DFT results

DFT (r2SCAN) run on monoclinic InScSe2 (C2/m, #12) finished: mean distance from the Sc site to its 4 nearest neighbours = 2.727 Å